First-principles data

a-GaZnO (Ga:Zn = 1:5), Zn atom (bonded to 4 O and 1 H; to 5 O without the defect; 1.80 Å from the defect) at interstitial H (charge -1; as H on metal; nearest metals Zn at 1.7 Å, Zn at 1.8 Å, Zn at 2.9 Å, Zn at 3.0 Å and Ga at 3.1 Å) by DFT-r2SCAN (remark: not checked against measurements; a learned potential made the glass; usually not the lowest form at this charge; without the cell's charged background, about 0.2 eV higher per unit of positive charge; with the core hole its sign may differ) → initial-state Zn 1s binding-energy shift (relative to its element's mean in the defect-free film) 0.23 eV, initial-state Zn 1s binding-energy shift (relative to the same atom without the defect) 0.22 eV
diamond cubic Si (Fd-3m), interstitial Ca (Ca_{i}), charge 0, spin 1, about C3v symmetry, nucleus: Si with 4 Si at 2.33 to 2.49 Å and 1 Ca at 2.82 Å, 2.82 Å from the atom with the most spin, mean of 3 alike by DFT-HSE06 (remark: probably depends on the cell's size) → net spin on the atom (in its Voronoi cell) 0.071 electrons, net p spin on the atom (in its PAW sphere) 0.016 electrons, net d spin on the atom (in its PAW sphere) 0.002 electrons
gaseous Ta(NMe2)2, name: bis(dimethylamido)tantalum by binary-encounter-Bethe (BEB) theory on Hartree-Fock orbitals with an ωB97M-V threshold (remark: not checked against measurements) → total electron-impact ionization cross section at 8 eV 0.913 Å²
SiO2(101) (α-cristobalite, 4.9 single silanols/nm²), band of the C-C stretch of CH bonded to two C and Hf (mixed with the rock of CH3 bonded to N; the lower in wavenumber of 2 such; one mode per cell) at the reacting site before the step O-Hf(C5H5)(NMe2)2* → O-HfH(C5H5)(NMe2)* + MeN=CH2 (earlier: HfCp(NMe2)3 binds at O-H and loses NMe2 as HNMe2), lateral cell size 1.6 nm² by r2SCAN+rVV10 (remark: such values missed their lab check in r2SCAN+rVV10) → harmonic wavenumber 1148 cm-1, harmonic wavenumber with D in place of H 1089 cm-1
CH3CHC* → CH2CHC* + H* on the Mo/Si-terminated (110) surface of tetragonal MoSi2 by rev-vdW-DF2 (remark: not checked against measurements) → reaction energy (each species adsorbed separately) 0.14 eV
the gas-phase reaction Re(CF3)(CO)5 → Re(CO)5 + CF3 by a collision-limit estimate on ωB97M-V//PBE0-D3(BJ) (remark: not checked against measurements) → log10 of an upper bound on the high-pressure rate constant in s⁻¹ (200 °C) -13.4, log10 of an upper bound on the high-pressure rate constant in s⁻¹ (300 °C) -7.7, log10 of an upper bound on the high-pressure rate constant in s⁻¹ (400 °C) -3.7
4H-SiC, C–S complex (C_{i}–S_{C}), 4H structure, defect charge +1, electron spin 1/2, hexagonal carbon lattice position, roughly C1 symmetry by DD-PBE0 on HSE06 geometries → net spin on all the C atoms 0.79 electrons, net spin on all the S atoms 0.02 electrons, net spin on all the Si atoms 0.19 electrons
SiCHCH2 on the (101) face of Al/Cu-terminated θ-CuAl2 by rev-vdW-DF2 → shortest bond from adsorbate C to surface Al 2.02 Å, shortest bond from adsorbate C to surface Cu 2.35 Å, shortest bond from adsorbate Si to surface Cu 2.40 Å, shortest bond from adsorbate Si to surface Al 2.54 Å, longest C-H bond length within the adsorbate 1.11 Å, C-C bond length within the adsorbate 1.52 Å
the gas-phase dissociative ionization e⁻ + LaCl3(py) → LaCl2(py) + Cl⁺ + 2 e⁻, py: pyridine by ωB97M-V//ωB97X-D3(BJ) (remark: not checked against measurements) → thermochemical threshold energy at 0 K 18.04 eV
amorphous InGaZnO4 cooled from the melt at 3 K/ps, O atom (neighbours Ga at 1.88 Å (which has 4 O), Ga at 2.00 Å (5 O), In at 2.18 Å (5 O), In at 2.28 Å (5 O); 2.24 Å from the defect) at an O vacancy (charge 0; the missing O was bonded to 3 In; nearest metals In at 1.7 Å, In at 2.1 Å, In at 2.4 Å, Ga at 2.9 Å and Ga at 3.5 Å) by r2SCAN with half a core hole (remark: such values missed their lab check; a learned potential made the glass) → shift of the onset of the O K-edge absorption (relative to the same atom without the defect) -0.84 eV, shift of the centroid of the O K-edge absorption (relative to the same atom without the defect) -0.50 eV
Er on the Al site at the 180° domain boundary on the (11-20) plane in wurtzite AlN, armchair-type inversion boundary, defect charge 0, wall area per defect 107 Å² by LDA on r2SCAN+rVV10 geometries (remark: not checked against measurements) → binding energy to the wall (positive if they attract) 0.025 eV, size of its energy difference between the two domains 0.000 eV
initially bare TiN(100), after adding 8.4 Cl per nm², one impact of a neutral 50 eV Ar atom, at normal incidence, aiming point 0.1 Å from the highest-lying atom (Cl), impact line 0.10 Å from Cl 2.2 Å higher than the top and 0.10 Å from Ti at the top, slab temperature 0 K, depths taken below the host's highest atom, negative above it by r2SCAN molecular dynamics (remark: one trajectory, not a mean) → depth of the projectile (at 45.4 fs) -3.14 Å, depth of the projectile (at 70 fs) -3.51 Å, depth of the projectile (at 94.6 fs) -3.96 Å, depth of the projectile (at 119.5 fs) -4.49 Å, depth of the projectile (at 164 fs) -5.50 Å, depth of the projectile (at 186.5 fs) -6.02 Å
GaAlAs2 (P-4m2) with Be on 3.12% of the Al sites (3.4×10²⁰ cm⁻³), ordered alloy, periodic array of neutral dopants, at the undoped r2SCAN lattice, no spin-orbit coupling by DFT-r2SCAN (remark: not checked against measurements) → number of free holes per dopant 1
Pca2₁ HfO2 with 6.25% Lu on cation sites, compensated by vacancies on 1.56% of O sites, biaxially strained (+2%) (111) film, single Hf30Lu2O63 SQS, coherent polarization reversal by exchange of the polar and nonpolar spacer layers by r2SCAN+rVV10 (remark: not checked against measurements) → energy of the reversed state relative to the start, with the dopants left in place 6.8 meV per formula unit, spontaneous polarization (half the charge switched along c) 43.5 μC/cm², spontaneous polarization (normal to the film) 24.7 μC/cm²
2D Si2SeTe (SnS prototype), top Si+Se, bottom Si+Te, polar initial guess, then relaxed by DFT-PBEsol (remark: not checked against measurements; another form is lower than the polar one) → valence band maximum relative to the vacuum above -3.841 eV, conduction band minimum relative to the vacuum above -3.674 eV
α-Ge, I on a lattice site (IGe) by DD-RSH-CAM → distance from the I atom to its nearest neighbour, Ge (charge -1) 2.71 Å, displacement of the I atom from the lattice site (charge -1) 1.06 Å
acetic acid adsorbed on AlN(0001), with OH on three in four of the top Al atoms and H2O on the rest, coverage 1.00 per nm², reacted: split into C2H3O2 (on Al) and H (on O), 1 O-H bond opened by r2SCAN+rVV10 (remark: not checked against measurements; the slab has an unscreened polarization field; the surface is metastable, as it has a lower form; other products may be lower) → reactive adsorption energy from the gas (negative if exothermic) -1.10 eV
pre-reaction complex of the gas-phase insertion MoO2Cl2 + GeH2 → MoO2(GeH2Cl)Cl, singlet state by PW6B95-D3(BJ)//ωB97X-D3(BJ) (remark: not checked against measurements) → enthalpy at 298 K relative to the separated reactants -96.1 kJ/mol
sapphire (Al2O3), Si–C complex (SiAl–CO), charge +2, C1 symmetry, atom: the defect's C, with 1 O, 1 Si and 2 Al as neighbours by DFT-r2SCAN → on-site force constant (stiffest axis, with all other atoms held) 31.7 eV/Å², on-site force constant (middle axis, with all other atoms held) 16.5 eV/Å², on-site force constant (softest axis, with all other atoms held) 12.9 eV/Å²
clean, distorted cubic TaN(100) surface, F atom (in CF2; bonded to C; one of 2 alike) of reacted CF3 (split into CF2 (on Ta) and F (on Ta)), surface coverage 0.65 nm⁻² by r2SCAN+rVV10 (remark: the thin slab distorts; the surface is metastable, as it has a lower form; other products may be lower) → bond length F-C 1.38 Å, height above the adsorbate-free surface's top heavy atom 2.3 Å
shorted FeCAP made of (111)-oriented Pca21 HfO2 and Ru(0001) electrodes, 6 cation planes thick, hcp Ru strained to fit the film, abrupt single-domain model, polarization counted from cubic fluorite, with 1/2 O added and 1/2 H added for each outermost cation at its top interface, polarized toward the top interface by r2SCAN+rVV10 (remark: not checked against measurements) → out-of-plane zero-field polarization of the structure in the film's middle (counted from cubic fluorite) 35.3 μC/cm², electric displacement field in the film's middle 36.0 μC/cm², out-of-plane strain in the film's middle (relative to the bulk at the same in-plane lattice) 0.0 %, mean out-of-plane polar cation-anion offset in the bulk 0.17 Å
adsorbed CH2CH(CH2)NC(CH3)NC(CH2)CH2 on Al-terminated NiAl(100) by rev-vdW-DF2 → shortest bond from adsorbate C to surface Al 2.04 Å, shortest bond from adsorbate N to surface Al 1.93 Å, longest C-C bond length within the adsorbate 1.55 Å, longest C-N bond length within the adsorbate 1.49 Å
Ge dangling bond with mixed back-bonding (two Si, one Ge) near SiO2-covered relaxed Si0.25Ge0.75(001), 0.9 Å into the Si0.25Ge0.75 from interface 1, total charge 0, reaction: Ge-H → H in one of that atom's back bonds by HISS + transition-state theory with a kT/h prefactor (remark: one path at one site in one model; the same calculation in HSE06 missed its lab check) → log10 of the zero-point-corrected forward rate per second (at 125 °C) -9.4, log10 of the zero-point-corrected forward rate per second (at 400 °C) -0.1
zinc-blende BAs, Ti replacing B (TiB), total magnetic moment 0 μB for q = +1 and 1 μB for q = 0, metastable configuration at q = 0 by HISS (remark: it has rearranged away from the named sites; such values missed their lab check) → relaxation energy (charge +1, from the geometry of charge 0) 0.18 eV, Huang Rhys factor (charge +1, from the geometry of charge 0) 9.6, effective phonon energy (charge +1, along the +1/0 configuration coordinate) 18 meV, relaxation energy (charge 0, from the geometry of charge +1) 0.08 eV, Huang Rhys factor (charge 0, from the geometry of charge +1) 5.1, effective phonon energy (charge 0, along the +1/0 configuration coordinate) 15 meV